DFT results

At the PBEsol level, Ba2SnGeO6 (P4/mmm) (-1.2% biaxial strain in the (001) plane) shows an atomic volume of 13 Å³/atom.

At the r2SCAN level, CdZn5 (P-62m) shows an average DOS within approximately ±0.2 eV of the Fermi level of 0.301 states/eV per atom.

According to PBEsol, HgZn5S5Se (P3m1) has a direction-averaged hole mass m_h (harmonic mean) of 0.433 mₑ, an arithmetic mean of the Voigt and Reuss shear moduli of 28.48 GPa, a polycrystalline Young's modulus (Hill) of 75.49 GPa, an elastic constant C11 of 108.6 GPa and an elastic constant C12 of 54.12 GPa.

According to PBEsol, Hf4Co2Cu (R-3m) (+2.4% uniaxial strain along [0001], other dimensions held) has an average DOS within approximately ±0.2 eV of the Fermi level of 0.998 states/eV per atom, a ΔE vs. the undeformed cell of 4.766 meV atom⁻¹ and a uniaxial stress (+ tensile, − compressive) of 3.925 GPa.

According to HSE06+BSE, CaBiO3 (R-3) has a median optical transition energy of 4.693 eV.

According to PBEsol+DMFT, TaNbV2S6 (R3) has a largest persistent d-electron local moment in the paramagnet of 1.539 Bohr magnetons and a largest instantaneous d-electron local moment of 2.264 Bohr magnetons.

At the HSE06 level, Au3Ag (Pmm2) shows an average band velocity magnitude at E_F of 13.41 10⁵ m/s.

According to PBE0, Au2AlBSe4 (I-4) has an atomic volume of 21 Å³/atom.

At the HSEsol+SOC level, Sn3N4 (Pnma) shows an atomic volume of 12 Å³/atom.

At the r2SCAN+D3(BJ) level, SO3 (P21/c) (-2% uniaxial strain along [001]) shows a longest center-to-vertex distance in the S coordination polyhedron of 1.401 angstrom and an average transverse strain of 0.251 %.

At the r2SCAN+rVV10 level, SnGeSe2 (Pm) (+0.75% uniaxial strain along [010]) shows a longest center-to-vertex distance in the Se coordination polyhedron of 2.783 angstrom and an average transverse strain of -0.328 %.

According to rVV10, TaPtS4 (P2/m) (at 1 GPa) has an average DOS within approximately ±0.2 eV of the Fermi level of 0.577 states/eV per atom.

According to r2SCAN, ZnNi5 (Cmmm) (on the lattice of MgNi5) (remark: doubtful) has an orbital magnetic moment μ_L of the most magnetic species of 0.045 Bohr magnetons.

According to GFN1-xTB (tight binding), Bi3SbSe2Te4 (Pm) (-1% biaxial strain in the (010) plane) has a ΔE vs. the undeformed cell of 1.960 meV atom⁻¹ and an average in-plane stress (tensile positive) of -1.171 GPa.

According to r2SCAN, Sr2Au6Sn (Fm-3m) has a formation energy per atom of -0.6 eV/atom.

At the SevenNet-0 (machine-learned potential) level, SrMg2As2O8 (R-3) shows an arithmetic mean of the Voigt and Reuss shear moduli of 34.45 GPa, a polycrystalline Young's modulus (Hill) of 84.87 GPa, an elastic constant C11 of 158.4 GPa, an elastic constant C12 of 64.06 GPa, an elastic constant C13 of 26.75 GPa and an elastic constant C33 of 41.88 GPa.

At the TM level, MnN (I4/mmm) (+2% biaxial strain in the (001) plane) shows an atomic volume of 9 Å³/atom.

At the HSE06+D3 level, ordered GaTe0.5S0.5 (P-3m1) (+0.8% uniaxial strain along [1-100]) shows a theoretical band gap of 0.7 eV.

At the PBEsol level, Cs2MgI4 (P21/m) (remark: without LO-TO splitting) shows a highest Γ-point phonon frequency of 278 cm^-1.

According to r2SCAN+D3(BJ), Cd5Zn3Se6Te2 (R3m) has a theoretical minimum direct band gap of 0.229 eV.

At the HSE12s level, Au3VSSe3 (R3m) shows an elastic constant C13 of 24.13 GPa, an elastic constant C33 of 53.33 GPa, an elastic constant C44 of 17.73 GPa, an isotropic Poisson ratio (VRH) of 0.295, a polycrystalline P-wave velocity of 2.771 km s⁻¹ and a polycrystalline shear wave velocity of 1.494 km s⁻¹.

At the MACE-MPA-0 (machine-learned potential) level, Pt5Cu2Ni (R-3m) (remark: without LO-TO splitting) shows a highest Γ-point phonon frequency of 212 cm^-1.

At the r2SCAN level, CdZnS2 (Pna21) shows a formation energy per atom of -0.9 eV/atom.

According to SevenNet-0 (machine-learned potential), V4Ni (Fmmm) has a formation energy per atom of -0.1 eV/atom.

According to PET-MAD-S 1.6 (machine-learned potential), Mg3HgTi4N8 (P1) has an atomic volume of 13 Å³/atom.

According to rev-vdW-DF2, ordered MoS0.5Te1.5 (P3m1) (P3m1 order with 22% unlike pairs) has a length of lattice vector a of 3.442 angstrom, a unit cell dimension c of 13.66 angstrom, a density ρ of 7.189 g/cm^3 and a ⟨d_NN⟩ of 2.632 angstrom.

According to HISS, CaPdAg (Imma) has an average DOS within approximately ±0.2 eV of the Fermi level of 0.265 states/eV per atom.

At the GAM level, Sr2Hg2InGa5 (C2) shows an average DOS within approximately ±0.2 eV of the Fermi level of 0.308 states/eV per atom.

At the AM05 level, MgCd2SSe2 (Cmc21) shows a direction-averaged hole mass m_h (harmonic mean) of 0.409 mₑ.

According to r2SCAN, InBi2 (P6/mmm) has an atomic volume of 31 Å³/atom.

According to r2SCAN, InSbSe4 (P-1) (remark: doubtful: it includes the strain energy of another functional's geometry) has a formation energy per atom of -0.3 eV/atom.

At the HSE06 level, LaNi2S4 (I41/a) (spins ferromagnetic) shows an atomic volume of 19 Å³/atom.